1. Sr-Zn-Sn compound SrZn2Sn2 (P2_1/m, monoclinic), (100) surface, thickness t = 14.0 Å: r2SCAN meta-GGA (remark: doubtful) average DOS within approximately ±0.2 eV of the Fermi level 0.264 states/eV per atom
2. CaLaZn (I4mm), neutral Ca-on-Zn antisite, 27-atom cell: HISS average DOS within approximately ±0.4 eV of the Fermi level 0.774 states/eV per atom
3. Ru-Ni compound RuNi4 (I4/m, tetragonal), (110) surface, thickness t = 7.9 Å: r2SCAN meta-GGA mean nearest-neighbor separation 2.415 Å, slab thickness between the outermost nuclei 6.872 Å, min. internuclear distance 2.389 Å
4. NbCuAl (I4mm): DFT (PBEsol) average DOS within approximately ±0.4 eV of the Fermi level 0.408 states/eV per atom